compound; symmetry; case; method; remark; result
CaGaInPd2; No. 129; (100)-oriented surface, 8.7 Å film; MS-B86bl; doubtful: it includes the strain energy of another functional's geometry; surface energy γ 0.91 J m-2
Ca4F2O3; No. 12; Cl_O center (6-fold site), 1 in 9; DFT (r2SCAN); -; maximum atom-resolved spin moment 0.044 μ_B